DFT results

TaN (tantalum nitride) [P-6m2, No. 187], brittle cleavage along a (10-10) sheet of Cu solutes occupying Ta lattice sites, WC-type, Cu at 2.95 atoms/nm² (1 per 4 primitive cells of the plane), neutral cell, cleavage between planes 1.70 Å apart, N outermost on one fracture face and Ta on the other by RPBE on rescaled r2SCAN geometries (remark: not checked against measurements; may be of another magnetic state) → change in work of separation per Cu solute atom vs. the undoped crystal, without surface relaxation -3.61 eV, ideal cleavage strength (rigid separation, estimated at the opening where the r2SCAN stress peaks) 37.5 GPa, relative change in cohesive strength vs. the pure crystal (estimated at the r2SCAN peak-stress separation) -32.2 %